[HSE06 hybrid DFT] V2BeO6 (P2): heat of formation = -2.50 eV per atom